Simulation summary

formula  symmetry  theory  V/N [Å^3/atom]
HfIr3Rh3As4  Amm2  MACE-MPA-0 (machine-learned potential)  15.9